Calculated properties

## luzonite-type Ga₃AlAs₄, Sr atom occupying an Al lattice site (Sr_Al), ordered alloy
r²SCAN results
shortest Sr–As separation, defect charge 0: 2.81 angstrom
magnitude of the Sr displacement from its lattice site for defect charge 0: 0.72 angstrom